Simulation summary

1. (100) Hf<sub>2</sub>Zn surface (space group I4/mmm, #139), 8.0 Å thick film: r2SCAN mean nearest-neighbor separation 2.853 angstrom, separation of the film's two opposite outermost atomic planes 6.356 angstrom, smallest interatomic separation 2.834 angstrom
2. (10-10) Pt<sub>3</sub>Bi<sub>4</sub>Te<sub>2</sub> surface (space group P31m, #157), 18.3 Å thick film: PBEsol surface energy per unit area 0.8 J/m²